First-principles data

tetragonal CuMg6CoO8 (copper magnesium cobalt oxide) (P4/mmm) by r2SCAN+U => formation energy per atom -2.53 eV atom⁻¹
tetragonal NaCmNb4O12 (I4/mmm) by DFT (r2SCAN) => valence-band separation Ev1 − Ev2 within the VBM spin channel 0.00 eV
tetragonal CsTl2VSe4 (cesium thallium vanadium selenide) (I-42m) by r2SCAN+rVV10 => m*_DOS (electrons) 5.5 m0, Nc at 300 K 3.3e+20 cm^-3, energy separation to the next conduction band 0.00 eV, hole effective mass mp* 1.0 m0, mdh* 2.2 m0, valence band effective density of states Nv at 300 K 8e+19 cm^-3
C16H26N2S2 (P-1) by r2SCAN+rVV10 => ⟨q_Bader⟩(C) 0.09 e, ⟨q_Bader⟩(H) 0.01 e, ⟨q_Bader⟩(N) -1.13 e, ⟨q_Bader⟩(S) 0.20 e
tetragonal BiGa2Se4 (bismuth gallium selenide) (P4/nnc) by r2SCAN+rVV10 => energy separation between the two highest valence bands 0.00 eV
MnRuPdGa (F-43m) by DFT (r2SCAN) => mean atomic volume 13.9 Å³ per atom
SnH5C2PO3 (Cc) by r2SCAN+rVV10 => stiffness coefficient c46 4.5 GPa
rhombohedral CrSbSe2 (R-3m) by DFT (r2SCAN) => ħω_p (intraband, unscreened) 4.43 eV, lowest bare plasma energy over all polarisations 1.40 eV, lowest-energy plasmon 18.90 eV, threshold photon energy ħω_ib for interband absorption 0.63 eV, solar energy absorption of an opaque layer 50 %, visible light transmission (VLT) through a 10 nm film 27 %
orthorhombic LaTaON2 (Pmc2_1) by DFT (r2SCAN) => calculated energy gap 1.48 eV; vs experiment: LaTaON2 (perovskite): optical gap 2.0 eV (powder, 298 K, diffuse reflectance onset)
GaTiVO6 (P42nm) by DFT (r2SCAN) => E_above_hull 78 meV atom⁻¹, cohesive energy Ec 5.83 eV atom⁻¹, D_calc 4.88 g/cm³
tetragonal ordered LaNiGe0.5Si0.5 (P4mm) by DFT (r2SCAN) => La 5d orbital occupancy per atom 2.3, mean energy of the filled lanthanum 5d states measured from the Fermi level -2.22 eV, La 4f orbital occupancy per atom 0.2, mean energy of the filled lanthanum 4f states measured from the Fermi level -1.96 eV, Ni 3d orbital occupancy per atom 8.8, mean energy of the filled nickel 3d states measured from the Fermi level -2.08 eV
Au3Sn2Ge2 (C2/m) by DFT (r2SCAN) => width of the hyperbolic frequency range 0.00 eV, average interband ε₂ between 800 and 2500 nm 72
monoclinic K4Fe4(PO4)5 (Cc) by r2SCAN+U => O 2p orbital occupancy per atom 5.1, VBM-referenced center of mass of the occupied O 2p partial DOS -4.76 eV
tetragonal intermetallic SrPt2InSn (P4/nmm) by DFT (r2SCAN) => width of the hyperbolic frequency range 0.00 eV, average interband ε₂ between 800 and 2500 nm 35
La3FeAg (C2/m) by DFT (r2SCAN) => NN Fe–Fe separation 2.40 Å, closest La–Fe contact distance 2.93 Å, NN Ag–Ag separation 3.06 Å, closest La–Ag contact distance 3.10 Å
TlIrO3 (R-3) by r2SCAN+rVV10 => Fermi-level DOS projected onto Tl 6s orbitals (per eV per Tl atom) 0.029, Fermi-level DOS projected onto Tl 6p orbitals (per eV per Tl atom) 0.024, Fermi-level DOS projected onto Ir 5d orbitals (per eV per Ir atom) 0.65, Fermi-level DOS projected onto O 2p orbitals (per eV per O atom) 0.17